Calculated properties

Within HSE06, Ca2SnGe2 in P4/mbm, tetragonal (r2SCAN-relaxed structure) is found to have a ⟨v_F⟩ of 7.64 ×10⁵ m/s.